Ba4Ni5P5 (space group Cmcm, no. 63)
functional: DFT (PBE)
volume: 20.1 Å³ per atom